DFT results

ZnO, vacancy–sulfur defect pair (V_O–S_O), charge 0, Cs symmetry, local vibrational mode: the 2nd highest of 3, in a phonon gap / HSE06 at r2SCAN's lattice (remark: its lab check passed, but had no case like this) / harmonic vibrational frequency 354 1/cm
4H-SiC(000-1), with one H on each top C atom, recoil ejection of Si from the surface, kick along the outward normal to the Si atom, which has 4 Si-C bonds to the surface and lies 1.70 Å below the highest atom, 0.98 nm² cell at 0 K / PBEsol on r2SCAN geometries (remark: not checked against measurements) / neutral Si removal energy at frozen geometry 13.98 eV
alpha-quartz GeO2, germanium-site lithium, chemical potentials referenced to the elemental phases / HSE06 (remark: not converged with the cell's size; not checked against measurements) / ΔEf(q = +3) with the Fermi energy at the VBM 0.06 eV
GaN, scandium–fluorine defect pair (Sc_Ga–F_N), spin state with total moment 1 μB for defect charge +1 and 0 μB for defect charge 0 / HSE06 (remark: one charge is never the lowest (negative U); it has rearranged away from the named sites; such values missed their lab check) / emission linewidth at 0 K for hole capture by the 0 charge state 0.46 eV